Calculated properties

Crystal & Symmetry & Case & Method & Remark & Result \\
\hline
w-AlN & - & $\mathrm{Si_{Al}}$-$\mathrm{B_{Al}}$ complex, charge -1, C1 symmetry, local vibrational mode: the 2nd highest of 4, mainly a stretch of N-B, in a phonon gap & r2SCAN & - & mode kinetic energy fraction on Al at 2.20 Å from the defect's B 0.04 \\
α-In$_2$Se$_3$-structured Ga$_2$Te$_3$ single layer & - & geometry optimized from a polar guess, CN 4 metal at the bottom and CN 6 metal at the top & HSE06 on r²SCAN+rVV10 geometries & not checked against measurements; the polar form is unstable; another form is lower than the polar one & out-of-plane polarization P_2D (positive upward) -8.07 pC/m; out-of-plane electrostatic potential difference Δφ, vacuum above minus below -0.911 V \\
SiCl$_4$* on TaSi$_2$(10$\bar{1}$2) (Si-terminated) with 6.5 I per nm² pre-adsorbed & - & cell cross-section 1.53 nm^2 & RPBE//rev-vdW-DF2 & the same calculation in rev-vdW-DF2 missed its lab check on clean surfaces; the surface itself rearranges; an adsorbed state may be short-lived; the search may have missed a lower arrangement of the layer & E$_{ads}$ (negative if bound) 0.17 eV; change in adsorption energy relative to the clean surface (positive = weaker binding) -0.06 eV \\
Zn_2 adsorbed on F-covered α-cristobalite SiO$_2$(101) (4.9 F/nm²) & - & minimum-energy configuration found, non-reacted with the surface & rev-vdW-DF2 & the same calculation in r2SCAN+rVV10 missed its lab check & energy gain per atom on clustering of isolated adatoms (positive if clustering is favorable) 0.00 eV; reaction energy for cluster(N) → cluster(N−1) + isolated adatom, all adsorbed 0.00 eV; E/atom above the bulk metal 0.99 eV; per-atom atomization energy of the supported cluster, to free atoms and the bare surface 0.12 eV \\
Nb on Hf's site near the interface of amorphous HfO2 on amorphous SiO2 & - & 0.2 Å into the amorphous HfO2 from interface 2, at a site bonded to 7 O, Fermi level at the VBM of amorphous HfO2, against bcc Nb and hcp Hf & HSE06 & one site in one model; includes a wider rearrangement of the stack; not converged with the cell's size; a hybrid's energy for a metal is a doubtful reference; not checked against measurements & formation energy for a defect charge of -3 16.11 eV; formation energy for a defect charge of -4 21.59 eV \\
a free-standing (010) film of 6 cation layers cut from polar orthorhombic (Pca21) HfO2 & - & polar axis c, with 2 × (O replaced by NH) on each face per 26 Å² cell & HSE06 on r²SCAN+rVV10 geometries & not checked against measurements; sensitive to the arrangement of H & absolute vacuum-level difference between the two surfaces 0.02 eV \\
SiH$_2$I$_2$* → SiHI$_2$* + H* on Co/Si-terminated CoSi(100) with 3.4 preadsorbed CH$_2$CHCH$_2$ per nm² & - & cell cross-section 1.17 nm^2 & r²SCAN+rVV10//rev-vdW-DF2 & not checked against measurements; the layer rearranges into a higher form than its reference, and a lower one may exist; it may split as it lands; the slab's lower magnetic state isn't used & reaction energy at infinite separation of the adsorbed species -0.05 eV \\
AlInP$_2$ & P$\bar{4}$m2, no. 115 & $\mathrm{Si_{i}}$, at the chemical-potential limit giving the lowest formation energy, Δμ(Si) = 0 eV (elemental reference) & r²SCAN with HSE06 band edges & a lower state may be missing; the guest may have taken a host atom's site; an unsure finite-size correction; not checked against measurements & charge-state +4 formation energy (E$_F$ at the VB maximum) 1.06 eV \\
(10$\bar{1}$4) MnCl$_2$ & - & reaction Mn* + 2 Cl* + 2 NH3(g) → Mn vacancy + Mn(NH2)2(g) + 2 HCl(g) at a top Mn atom (originally bonded to 5 Cl), 1.58 nm^2 surface supercell & RPBE//r²SCAN+rVV10 & r2SCAN+rVV10 missed its lab check on which materials etch & energy of the overall reaction per atom removed 3.66 eV \\
isolated Co adatom on Cu(100) covered with 0.25 ML of C & - & - & r²SCAN+rVV10 & the added element's arrangement is assumed & minimum adatom–Cu distance at the TS of the lowest-barrier hop 2.40 angstrom; transition-state height above the clean surface's topmost atom, for the lowest-barrier hop 1.19 angstrom; Bader charge at the saddle point of the lowest-barrier hop 0.42 e; unsigned Hirshfeld spin moment of the adatom in the transition state for the easiest hop 2.06 Bohr magnetons \\
α-Al$_2$O$_3$ & R$\bar{3}$c, no. 167 & $\mathrm{Be_{Al}}$, charge 0, spin 1/2, about C1 symmetry, nucleus: O with 4 Al at 1.87 to 2.03 Å, 2.46 Å from the atom with the most spin & PBEsol on HSE06 geometries & - & isotropic ¹⁷O hyperfine constant A$_{iso}$ -12.9 MHz; ¹⁷O anisotropic HFCC A$_{aniso}$ (A∥ = A$_{iso}$ + 2A_aniso) -26.4 MHz; ¹⁷O quadrupole coupling constant -1.09 MHz; Voronoi spin population of the atom 0.163 electrons \\
NH$_3$-assisted oxidation by H$_2$O$_2$ in water of the Si-Ge bond in a SiH(OH)$_2$-GeH$_3$ cluster representing SiGe & - & microsolvated by 3 additional waters, 1 M etchant with its components preassociated, oxidation via a stepwise route & ωB97M-V/SMD//B3LYP-D4 & this method missed its lab check; ωB97M-V's barriers for Ge and SiGe are far above those from measured etch rates & gas-phase electronic contribution to ΔG‡ at 25 °C -4.2 kJ/mol; continuum solvation contribution to the Gibbs energy of activation at 25 °C -13.8 kJ/mol; ZPE part of the Gibbs barrier (25 °C) 11.2 kJ/mol; thermal contribution to the activation enthalpy (excluding zero-point energy) at 25 °C -2.8 kJ/mol; −TΔS contribution to ΔG‡ at 25 °C 61.5 kJ/mol \\
Ta(110) (clean surface) & - & C atom (in CH3; bonded to 3 H, and to 3 Ta of the surface) of reacted Pt(MeCp)Me3 (split into C8H13Pt (on Ta) and CH3 (on Ta)), areal coverage of 0.81 per square nanometer & r²SCAN ΔSCF on r²SCAN+rVV10 geometries & its lab check passed, but had no case like this; other products may be lower & C 1s BE (vs. E$_F$, one-point calibration to experiment) 283.96 eV \\
β-Si$_3$N$_4$(0001) with respective NH$_2$ and NH surface densities of 6.0 and 6.0 nm⁻² & - & reaction Si-N-H* + Ti(NMe2)4 → Si-N-Ti(NMe2)3* + HNMe2 (next cycle's ligand exchange; following N-H* + SiCl4 → N-SiCl3* + HCl and then N-SiCl3* + NH3 → N-SiCl2(NH2)* + HCl and then N-SiCl2(NH2)* + NH3 → N-SiCl(NH2)2* + HCl and then N-SiCl(NH2)2* + NH3 → N-Si(NH2)3* + HCl; the grafted Si is bonded to one NH of the surface), slab area 1.50 nm² per cell & HSE06-D3(BJ)//r²SCAN+rVV10 with a ωB97M-V cluster correction & not checked against measurements; includes a rearrangement after desorption & desorption energy E$_{des}$ of the gaseous product -0.26 eV \\
C solute at the Σ9 (114)[1$\bar{1}$0] STGB in fcc Rh & - & 0.82 solute atoms/nm² & r2SCAN & this method missed its lab check & segregation energy at the most stable site, relative to the most stable site in bulk Rh (negative = bound) -0.56 eV \\
single Co adatom on Ru(0001) with Zn in a quarter of its top layer & - & - & PBEsol & not checked against measurements; the added element's arrangement is assumed & hopping barrier along the easiest diffusion direction 0.940 eV \\